When HfS6Sn2 (P-31m) is calculated with HSE06+D3, the calculated band gap is 1.73 eV.